Simulation summary

compound	symmetry	case	method	remark	result
gamma-H₃NiZr	-	conduction-band electrons	r2SCAN + SOC	The undoped crystal's own electrons and holes change the coefficient by 10 μV/K or more up to 10²¹ per cm³ at 300 K, up to 10²¹ at 600 K and up to 10²¹ at 900 K, and the second set's often at heavier doping and lower temperature too. Those values, of which some even have their sign reversed, hang on the overlap, and on giving electrons and holes the same relaxation time. r2SCAN can close a real gap	absolute Seebeck coefficient S(T = 600 K) at doping level N = 1e+18 cm⁻³ 2 uV/K; absolute Seebeck coefficient S(T = 600 K) at doping level N = 1e+19 cm⁻³ 2 uV/K; absolute Seebeck coefficient S(T = 600 K) at doping level N = 1e+20 cm⁻³ 2 uV/K; absolute Seebeck coefficient S(T = 600 K) at doping level N = 1e+21 cm⁻³ 2 uV/K
monoclinic BaO₂	C2/c	holes	HSE06 + SOC	-	absolute Seebeck coefficient S(T = 600 K) at doping level N = 1e+18 cm⁻³ 846 uV/K; absolute Seebeck coefficient S(T = 600 K) at doping level N = 1e+19 cm⁻³ 648 uV/K; absolute Seebeck coefficient S(T = 600 K) at doping level N = 1e+20 cm⁻³ 450 uV/K; absolute Seebeck coefficient S(T = 600 K) at doping level N = 1e+21 cm⁻³ 257 uV/K
LaInTeO6	P-31c	electrons	r2SCAN + SOC	-	absolute Seebeck coefficient S(T = 600 K) at doping level N = 1e+18 cm⁻³ -496 uV/K; absolute Seebeck coefficient S(T = 600 K) at doping level N = 1e+19 cm⁻³ -301 uV/K; absolute Seebeck coefficient S(T = 600 K) at doping level N = 1e+20 cm⁻³ -129 uV/K
tetragonal BeN₄Si₂Zn	I-4	conduction-band electrons	HSE06 + SOC	-	absolute Seebeck coefficient S(T = 600 K) at doping level N = 1e+18 cm⁻³ -475 uV/K; absolute Seebeck coefficient S(T = 600 K) at doping level N = 1e+19 cm⁻³ -280 uV/K; absolute Seebeck coefficient S(T = 600 K) at doping level N = 1e+20 cm⁻³ -110 uV/K
tetragonal ordered CuIn₀.₅Ga₀.₅Te₂	I-42m	holes	r2SCAN + SOC	The undoped crystal's own electrons and holes change the coefficient by 10 μV/K or more up to 10¹⁸ per cm³ at 300 K, up to 10¹⁹ at 600 K and up to 10²⁰ at 900 K, and the second set's often at heavier doping and lower temperature too. Those values, of which some even have their sign reversed, hang on the gap, and on giving electrons and holes the same relaxation time. r2SCAN usually makes a gap too narrow. HSE06 gives these bands a gap of 0.62 eV	absolute Seebeck coefficient S(T = 600 K) at doping level N = 1e+18 cm⁻³ -82 uV/K; absolute Seebeck coefficient S(T = 600 K) at doping level N = 1e+19 cm⁻³ 106 uV/K; absolute Seebeck coefficient S(T = 600 K) at doping level N = 1e+20 cm⁻³ 161 uV/K; absolute Seebeck coefficient S(T = 600 K) at doping level N = 1e+21 cm⁻³ 67 uV/K
orthorhombic La₂OTe₂	Ibam	holes	r2SCAN + SOC	The undoped crystal's own electrons and holes change the coefficient by 10 μV/K or more up to 10¹⁸ per cm³ at 600 K and up to 10¹⁹ at 900 K, and the second set's often at heavier doping and lower temperature too. Those values, of which some even have their sign reversed, hang on the gap, and on giving electrons and holes the same relaxation time. r2SCAN usually makes a gap too narrow. HSE06 gives these bands a gap of 0.59 eV	absolute Seebeck coefficient S(T = 600 K) at doping level N = 1e+18 cm⁻³ 249 uV/K; absolute Seebeck coefficient S(T = 600 K) at doping level N = 1e+19 cm⁻³ 300 uV/K; absolute Seebeck coefficient S(T = 600 K) at doping level N = 1e+20 cm⁻³ 138 uV/K; absolute Seebeck coefficient S(T = 600 K) at doping level N = 1e+21 cm⁻³ 56 uV/K
Te2O5	P21	holes	HSE06 + SOC	-	absolute Seebeck coefficient S(T = 600 K) at doping level N = 1e+18 cm⁻³ 749 uV/K; absolute Seebeck coefficient S(T = 600 K) at doping level N = 1e+19 cm⁻³ 550 uV/K; absolute Seebeck coefficient S(T = 600 K) at doping level N = 1e+20 cm⁻³ 352 uV/K; absolute Seebeck coefficient S(T = 600 K) at doping level N = 1e+21 cm⁻³ 153 uV/K
orthorhombic Cu₃S₂Te₂V	Cmm2	holes	r2SCAN + SOC	The undoped crystal's own electrons and holes change the coefficient by 10 μV/K or more up to 10¹⁸ per cm³ at 600 K and up to 10¹⁹ at 900 K, and the second set's often at heavier doping and lower temperature too. Those values hang on the gap, and on giving electrons and holes the same relaxation time. r2SCAN usually makes a gap too narrow	absolute Seebeck coefficient S(T = 600 K) at doping level N = 1e+18 cm⁻³ 498 uV/K; absolute Seebeck coefficient S(T = 600 K) at doping level N = 1e+19 cm⁻³ 330 uV/K; absolute Seebeck coefficient S(T = 600 K) at doping level N = 1e+20 cm⁻³ 170 uV/K; absolute Seebeck coefficient S(T = 600 K) at doping level N = 1e+21 cm⁻³ 84 uV/K